Simulation summary

crystal & symmetry & case & method & remark & isotropic ⁹³Nb hyperfine coupling a [MHz] \\
\hline
baddeleyite (ZrO2) & - & complex formed by Nb substituting for Zr and Ga substituting for Zr (Nb_Zr–Ga_Zr), charge -1, spin 1/2, about C1 symmetry, nucleus: Nb with 7 O at 1.99 to 2.28 Å, part of the defect and with the most spin & DFT-HSE06 & transition-metal guests' couplings missed their lab check; much of the isotropic part may be the PAW potential's error; the PAW potential put a test molecule's isotropic part far off; the orbital term is left out, and may be large & -240 \\
monoclinic HfO2 & P21/c & C on O's site next to Nb on Hf's site, charge -2, spin 1/2, on the O site with 4 Hf at a mean 2.20 Å, about C1 symmetry, nucleus: Nb with 1 C at 1.99 Å and 6 O at 2.10 to 2.36 Å, part of the defect and with the most spin & DD-PBE0 on HSE06 geometries & transition-metal guests' couplings missed their lab check; much of the isotropic part may be the PAW potential's error; the PAW potential put a test molecule's isotropic part far off; the orbital term is left out, and may be large & -298 \\